DFT results

r²SCAN gives the InCu3O6(001) surface (space group Cmmm) a surface energy per unit area of 1.06 J/m2.

r²SCAN gives the Hf2NiN2(001) surface (space group I4/mmm) a r²SCAN adsorption energy E_ads of molecularly adsorbed H2 of -0.09 eV.

r2SCAN+rVV10 gives GaTmSr2Se5 (space group Cmc21) a D_calc of 5.67 g/cm³ and a decomposition energy ΔEd (compound minus competing phases) of 6 meV/atom.

r2SCAN+D4 predicts that Au3F8 (space group P21/c) has a D_calc of 7.78 g/cm³ and a decomposition energy ΔEd (compound minus competing phases) of -16 meV/atom.

HSE predicts that Sn3Ti2O10 (space group Cmm2) has a calculated direct band gap of 3.61 eV.

RPBE gives the Ti3CSe(010) surface (space group Cmcm) an E_ads(H) from RPBE of -0.96 eV.

RPBE gives the (101) surface of K3VO4 (potassium orthovanadate) (space group I-42m) (remark: relaxed again to a volume 9% larger than its try's) an E_ads(H) from RPBE of 0.63 eV.

HSE predicts that perovskite potassium magnesium fluoride has a calculated E_gap of 9.61 eV.

GGA-PBEsol gives the Zr3Sc2N4(10-13) surface (space group P-3m1) a surface energy per unit area of 1.53 J/m2.

HSE gives Mg2Mn2Nb2O9 (space group P-3c1) a magnetic moment of 0.00 μB per atom.

HSE06 with spin-orbit coupling gives Zr2Ni2GaSb (space group I-42d) a minimum direct gap minus fundamental gap from HSE06 with spin-orbit coupling of 0.00 eV and a HSE06 band gap reduction due to spin-orbit coupling of 0.00 eV.

DD-RSH-CAM predicts that B1 scandium nitride has a calculated energy by which the lowest direct gap exceeds the band gap with the DD-RSH-CAM functional of 1.07 eV.

HSE06+D3 gives In2AsP (space group I-42d) a magnetic moment of 0.00 μB per atom.

r²SCAN gives MoSi2-type Au2Al (space group I4/mmm) (no spin) a calculated E_gap of 0.00 eV. Measurements on Au2Al (phase not stated) find a band gap of 0 eV (metallic, no gap).

r2SCAN+rVV10 gives ScB4 (space group P4/mbm) a volume of 9.3 Å^3/atom.

r²SCAN predicts that Zn6Au4Ba (space group P-6m2) has a magnetic moment of 0.00 μB per atom.